{"formula": "ordered CsK0.5Rb0.5As3", "sg": "Fmm2", "xc": "HSE", "remark": "doubtful: the cell and its end members may not have kept one structure", "energy relative to the composition-weighted average of CsRbAs3 and CsKAs3 in their Fmmm forms [meV per atom]": 1.250}